Calculated properties

formula  system  functional  remark  result
amorphous SiO2 with 4.1 OH per nm²  etch step (*O)2SiF2 + HCl(g) + H2O(g) → (*O)SiClF2 + *OH + H2O(g) (HCl breaking the Si-O back bond, with H2O as the proton's relay; once the site has reacted with 1 HF), at a site where one Si atom starts bonded to F at 1.57, F at 1.58, O at 1.59, O at 1.61 Å, 1.45 nm² cell  r2SCAN+rVV10  a proton is already shared or passed in the adsorbed state; one patch of a glass that a learned potential made; one site of one small amorphous model; the surface is metastable, as it has a lower form  ΔZPE of co-adsorption of both reactants, pre-reaction 0.14 eV
β-phase Si3N4(0001) with 6.0 Si-H and 6.0 NH per square nanometre  etch step (*N)2(*NH)SiH + HF(g) + NH3(g) → (*N)2(*NH)SiF + H2(g) + NH3(g) (HF replacing H, with NH3 as the proton's relay), 1.50 nm² cell  r2SCAN+rVV10  -  zero-point correction ΔE_ZPE to the adsorption energy of the co-adsorbed reactant pair 0.16 eV; zero-point correction ΔE_ZPE to the energy of reaction from isolated reactants to isolated products -0.14 eV